[RPBE-D3//r²SCAN+rVV10] O3 adsorbed on fluorinated α-Al2O3(0001), with 15.3 bridging F per nm², coverage 0.73 per nm², intact (remark: not checked against measurements): E_slab+ads − E_slab − E_ads,free = -0.12 eV
[optB88-vdW//rev-vdW-DF2] atomic Cl adsorbed on Si-terminated C54-TiSi2(111) precovered with 8.8 Br per nm², surface cell area 1.36 nm² (remark: the same calculation in rev-vdW-DF2 missed its lab check on clean surfaces; the surface itself rearranges; an adsorbed state may be short-lived; the layer has a lower arrangement that the search missed; the search may have missed a lower arrangement of the layer; may include a further rebuilding of the surface; the layer is metastable): chemisorption or physisorption energy (negative if bound) = -2.95 eV, change in adsorption energy relative to the clean surface (positive = weaker binding) = 0.31 eV
[rev-vdW-DF2] C6H6 adsorbed on the Rh(111) surface (remark: this method missed its lab check; some starts fell apart, so it may be short-lived): chemisorption or physisorption energy (negative if bound) = -2.39 eV, reaction energy of formation from gaseous CH4 and gaseous H2 = 3.97 eV
[rev-vdW-DF2//r²SCAN+rVV10] CF2 adsorbed on bare hexagonal La2O3(0001), coverage 0.83 per nm², intact (remark: not checked against measurements; at best metastable, as a reacted form is lower in r2SCAN+rVV10): E_slab+ads − E_slab − E_ads,free = -1.74 eV
[RPA@PBEsol//r²SCAN+rVV10] RuCp2 adsorbed on bare Si(100), with buckled dimers (p(2×2)), not dissociated, surface concentration 0.85E14 cm-2 (remark: not checked against measurements; partly dissociated, with a bond stretched by over 18%): E_slab+ads − E_slab − E_ads,free = -2.05 eV
[r²SCAN+rVV10] RuO4/α-cristobalite SiO2(101), surface groups: 2.4 OSiMe3 nm⁻² + 2.4 OH nm⁻², not dissociated, surface concentration 0.61E14 cm-2 (remark: not checked against measurements; one of several forms of this termination; at best metastable, as a reacted form is lower in r2SCAN+rVV10): E_slab+ads − E_slab − E_ads,free = -0.61 eV
[RPBE-D3//r²SCAN+rVV10] SiCl4 on unpassivated In0.5Ga0.5As(110), not dissociated, surface concentration 0.69E14 cm-2 (remark: the same calculation in r2SCAN+rVV10 missed its lab check; the alloy is an ordered stand-in; at best metastable, as a reacted form is lower in r2SCAN+rVV10): E_slab+ads − E_slab − E_ads,free = -0.40 eV
[RPBE-D3//r²SCAN+rVV10] WF6 on H-terminated Si0.5Ge0.5(100)-(2×1), with one H per dimer atom, not dissociated, surface concentration 0.82E14 cm-2 (remark: not checked against measurements; the gap nearly closes, so it's sensitive to the cell and method; one random arrangement of the alloy): E_slab+ads − E_slab − E_ads,free = -0.38 eV
[HSE06-D3//r²SCAN+rVV10] atomic H adsorbed on a free monolayer of MoSe2, coverage 0.66 per nm² (remark: not checked against measurements): E_slab+ads − E_slab − E_ads,free = -1.10 eV, adsorption energy E_ads, with ½ E(H2) as the adsorbate reference = 1.17 eV
[rev-vdW-DF2//r²SCAN+rVV10] H2S adsorbed on hydroxylated monoclinic HfO2(-111), with 2.3 terminal OH and 2.3 bridging OH per nm², coverage 0.76 per nm², intact (remark: not checked against measurements): E_slab+ads − E_slab − E_ads,free = -0.83 eV
[r²SCAN+rVV10//rev-vdW-DF2] Al(N(CH3)2)2Cl on Al-terminated Al3Ti(110) (remark: the same calculation in rev-vdW-DF2 missed its lab check): chemisorption or physisorption energy (negative if bound) = -3.00 eV, formation energy w.r.t. Al(s) + CH4(g) + NH3(g) + HCl(g) + H2(g) = -0.36 eV
[vdW-DF2] F(ads) on bare Cu(111), atomic adsorption, surface coverage 1.14 /nm² (remark: the same calculation in r2SCAN+rVV10 missed its lab check): E_slab+ads − E_slab − E_ads,free = -3.93 eV, adsorption energy E_ads, with ½ E(F2) as the adsorbate reference = -3.01 eV
[r²SCAN+rVV10//rev-vdW-DF2] Al(C2H5)2(hfac) adsorbed on Al-terminated θ-CuAl2(001), hfac: hexafluoroacetylacetonate (remark: the same calculation in rev-vdW-DF2 missed its lab check): chemisorption or physisorption energy (negative if bound) = -2.66 eV, formation energy w.r.t. Al(s) + CH4(g) + H2O(g) + HF(g) + H2(g) = 9.06 eV
[RPBE-D3//r²SCAN+rVV10] aniline adsorbed on Ge(100)-(2×1), with one OH and one H on each dimer, and every OH on the same side of the row, coverage 0.78 per nm², intact (remark: not checked against measurements): E_slab+ads − E_slab − E_ads,free = -0.76 eV
[RPA@PBEsol//r²SCAN+rVV10] AlCl3 on unterminated 4H-SiC(11-20), not dissociated, surface concentration 0.93E14 cm-2 (remark: not checked against measurements; counts from the monomer, though the vapour can be largely dimers): E_slab+ads − E_slab − E_ads,free = -3.33 eV
[r²SCAN+rVV10 in VASP] atomic S adsorbed on Ru(0001), with a quarter layer of O in hcp hollows (2×2), surface coverage 0.99 /nm² (remark: not checked against measurements): E_slab+ads − E_slab − E_ads,free = -5.41 eV